Simulation summary

WSn2S6 (space group R-3)
functional: rVV10
ΔEf: -0.5 eV/atom

V5Se2 (space group I4/mmm)
functional: DFT (LDA)
remark: doubtful: it includes the strain energy of another functional's geometry
ΔEf: -0.4 eV/atom

K4LiCuAsBi (space group Cm)
functional: PET-OMAD-S (machine-learned potential)
ΔEf: -0.4 eV/atom

SnHfReS6 (space group P3m1)
functional: rMS-RPBEl
remark: doubtful: it includes the strain energy of another functional's geometry
ΔEf: -0.5 eV/atom